1. As1 Bi2 Sc1 Se4 Te2 (space group Cm, monoclinic): DFT-LDA (remark: doubtful: it includes the strain energy of another functional's geometry) mixing enthalpy with respect to Cm ScAs<sub>3</sub>Se<sub>4</sub>Te<sub>2</sub> and Cm ScBi<sub>3</sub>Se<sub>4</sub>Te<sub>2</sub> 13.68 meV/atom